First-principles data

According to PBEsol on HSE06 geometries, C on O's site next to Nb on Hf's site in monoclinic HfO2 (space group P21/c) (charge +2, spin 1/2, on the O site with 3 Hf at a mean 2.08 Å, about C1 symmetry, nucleus: Hf with 7 O at 2.02 to 2.24 Å, 3.1 Å from the atom with the most spin) (remark: hardly checked against measurements for such a metal; the isotropic part lacks core polarization) has an isotropic hyperfine coupling constant of ¹⁷⁷Hf of 32.2 MHz and a dipolar ¹⁷⁷Hf hyperfine coupling constant T (A∥ = a_iso + 2T) of 2.35 MHz.